{"formula": "TiN(111) with the next layer's N sites all occupied by O, H on one in three O, and the product of MoO2Br2 reacting at O-H* to give O-MoO2Br* and HBr", "case": "reaction MoO2Br* + H2 → MoHO2* + HBr, slab cell with a surface area of 0.93 nm²", "xc": "rev-vdW-DF2//r²SCAN+rVV10", "remark": "not checked against measurements; a structure isn't fully relaxed", "energy change of reaction from isolated reactants to adsorbed products [eV]": 1.13, "ΔE_rxn (separated reactants → separated products) [eV]": 1.43, "by-product desorption energy [eV]": 0.30}
{"formula": "pristine Cu(111)", "case": "reaction CoCp(CO)2 → Co(C5H5)(CO)* + CO* (CoCp(CO)2 = dicarbonyl(cyclopentadienyl)cobalt), slab cell with a surface area of 0.88 nm²", "xc": "rev-vdW-DF2//r²SCAN+rVV10", "remark": "r2SCAN+rVV10 missed its lab check on barriers; a structure isn't fully relaxed", "transition-state energy relative to the adsorbed state [eV]": 0.31, "transition-state energy referenced to the reactants at infinite separation [eV]": -0.60}